Computed values

## BaSi (Cmcm)
HISS results
remark: doubtful
mean Fermi velocity: 3.459 10⁵ m/s

## tetragonal RuIrGa₂ (P4/mmm)
LDA results
remark: doubtful
mean Fermi velocity: 4.947 10⁵ m/s

## tetragonal Ta₂RhRu (P4/mmm)
LDA results
remark: doubtful
mean Fermi velocity: 3.704 10⁵ m/s

## BaCa2Al (P4/mmm), on the lattice of BaCa2Mg
PBEsol results
mean Fermi velocity: 3.019 10⁵ m/s
Drude plasma energy (mean over directions): 3.452 eV
Drude plasma energy (in the basal plane): 3.563 eV
Drude plasma energy (along c): 3.220 eV
resistivity times mean free path, ρλ (mean over directions): 16.62 10⁻¹⁶ Ω m²
resistivity times mean free path, ρλ (in the basal plane): 16.80 10⁻¹⁶ Ω m²

## Nb3Pd (Cmmm)
PBEsol results
mean Fermi velocity: 4.558 10⁵ m/s
Drude plasma energy (mean over directions): 6.096 eV
resistivity times mean free path, ρλ (mean over directions): 7.618 10⁻¹⁶ Ω m²
energy relative to the Pm-3n structure: -8.53 meV/atom

## WMoRh2 (Cmmm)
LDA results
remark: doubtful
mean Fermi velocity: 6.347 10⁵ m/s

## cubic CeAu₂Al (Fm3̄m)
PBEsol results
remark: doubtful
mean Fermi velocity: 2.456 10⁵ m/s
spin polarisation near the Fermi level: 24.11 %

## tetragonal Ni₂AuIn (P4/mmm), at the lattice parameters of Pd₂AuIn
PBEsol results
remark: doubtful
mean Fermi velocity: 2.531 10⁵ m/s

## tetragonal MoAu₂Cu (P4mm)
LDA results
remark: doubtful
mean Fermi velocity: 4.079 10⁵ m/s

## tetragonal TaNbNi₂ (P4/mmm)
HSE06 results
remark: doubtful
mean Fermi velocity: 5.281 10⁵ m/s

## tetragonal Cu₂InGa (P4/mmm)
LDA results
remark: doubtful
mean Fermi velocity: 8.932 10⁵ m/s

## tetragonal In₃Ge (I4/mmm), at the lattice parameters of In₃Sn
r²SCAN results
mean Fermi velocity: 10.49 10⁵ m/s
Drude plasma energy (mean over directions): 8.865 eV
Drude plasma energy (in the basal plane): 8.533 eV
Drude plasma energy (along c): 9.494 eV
resistivity times mean free path, ρλ (mean over directions): 8.006 10⁻¹⁶ Ω m²
resistivity times mean free path, ρλ (in the basal plane): 8.390 10⁻¹⁶ Ω m²

## tetragonal Sc₂AuIn (P4/mmm), under an applied pressure of 1 GPa
r²SCAN results
remark: doubtful
mean Fermi velocity: 3.830 10⁵ m/s

## trigonal Ti₂C (P3̄m1)
LDA results
remark: doubtful
mean Fermi velocity: 2.354 10⁵ m/s

## Re2Al (I4/mmm)
PBEsol results
remark: doubtful
mean Fermi velocity: 4.871 10⁵ m/s

## tetragonal LaYCu₂ (P4/mmm)
optPBE-vdW results
remark: doubtful
mean Fermi velocity: 4.179 10⁵ m/s